DFT results

Calculations on ordered In₀.₈Al₀.₂As [I4̄m2] with HSE06 yield a calculated smallest direct gap of 0.74 eV, a calculated E_g^SOC of 0.62 eV, a density of 5.24 g cm⁻³ and an energy above the convex hull of competing phases of 11 meV per atom.

Calculations on TiV₂Tc₂ [R3̄m] (double counting: fixed, kelvin: 1200) with r2SCAN+DMFT at 1200 K with a fixed double counting, paramagnetic yield a paramagnetic DMFT band gap of 0.0 eV and a m*/m_band (DMFT) of 1.15.

Calculations on CaYNi₂Ga₂ [P4mm] with r²SCAN yield a density of 5.55 g cm⁻³, an energy above the convex hull of competing phases of 57 meV per atom, a cohesive energy per atom of 4.04 eV/atom and a density of states at the Fermi energy of 0.85 per eV per atom.

With r²SCAN, we obtain for Ta₁₀Ni₂Rh₃ [Pnnm] a density of 15.40 g cm⁻³, an energy above the convex hull of competing phases of 58 meV per atom, a cohesive energy per atom of 7.31 eV/atom and a density of states at the Fermi energy of 0.79 per eV per atom.